Calculated properties

formula & case & functional & remark & result \\
\hline
amorphous SiO2 with 4.1 OH per nm² & band of the umbrella of CH3 bonded to N (2 modes per cell) at the reacting site after the step O-H* + O-Hf(NEtMe)3* → (O)2Hf(NEtMe)2* + HNEtMe (earlier: Hf(NEtMe)4 binds at O-H and loses NEtMe as HNEtMe), 1.5 nm² cell & DFT-PBEsol & not checked against measurements; one small patch, and a learned potential made the glass; the product may have lower forms; rough, from few k-points & infrared intensity (per cell, summed over both in-plane directions) 7.6 km/mol \\
Si(110) with adsorbed H covering the rest of the surface & band of the antisymmetric Ge-H stretch of GeH3 bonded to Si (one mode per cell) at the reacting site after the step GeH4(g) → GeH3* + H* (at two bonded surface atoms (bare Si and bare Si)), A$_{cell}$ = 1.3 nm² & rev-vdW-DF2 & not checked against measurements; the product may have lower forms & infrared intensity (per cell, field normal to the surface) 0.2 km/mol \\
bare (0001)-oriented β-Si$_{3}$N$_{4}$ surface & band of the N-C stretch of CH2 bonded to C and N (mixed with the rock of CH3 bonded to C; the 3rd highest in wavenumber of 3 such; one mode per cell) at the reacting site after the step Hf(NEtMe)4 → Hf(NEtMe)3* + NEtMe*, A$_{cell}$ = 1.5 nm² & r²SCAN+rVV10 & not checked against measurements; the product may have lower forms & infrared intensity (per cell, field normal to the surface) 3.4 km/mol \\